At the HSE06-D3(BJ)//r2SCAN+rVV10 with a ωB97M-V cluster correction level, the etch step (*O)2SiF2 + FNO(g) → (*O)SiF3 + *ONO (FNO breaking the Si-O back bond) on F-terminated α-quartz SiO$_2$(0001) (9.7 F/nm²) (in-plane cell area of 1.44 nm²) (remark: not checked against measurements) shows an adsorption energy ΔE$_{ads}$ of the unreacted species (more negative = more strongly bound) of -0.15 eV and a product energy minus the sum of the isolated reactant energies of 0.39 eV. At the HSE06-D3(BJ)//r2SCAN+rVV10 level, the reaction Si-H* + MoO2Cl2 → Si-Cl* + MoHO2Cl (ligand's swap with surface hydrogen) on H-terminated Si(100)-(2×1) with one H per dimer atom (surface supercell of 1.18 nm²) (remark: not checked against measurements) shows an E$_{ads}$ of the unreacted molecule (negative = bound) of -0.64 eV, a reaction energy from separated reactants to separated products of 0.41 eV, a reaction energy from separated reactants to adsorbed products, before desorption of -0.26 eV and an energy of desorption of the gaseous product of 0.66 eV.